Calculated properties

| formula | symmetry | method | density of electronic states g(E) within roughly 0.2 eV on either side of the Fermi level [states/eV per atom] |
|---|---|---|---|
| Ti4Cu3Hg | I4/mmm | HSE06 | 0.924 |